Computed values

According to rev-vdW-DF2, F on Se's site in free-standing monolayer WSe2 (2H) under 2% biaxial tension (remark: a lower bound, as the guest's own compounds aren't counted; not checked against measurements) has an energy of formation when neutral, tungsten-rich, taking fluorine from F$_{2}$ gas of -1.00 eV and an energy of formation when neutral, selenium-rich, taking fluorine from F$_{2}$ gas of -0.28 eV.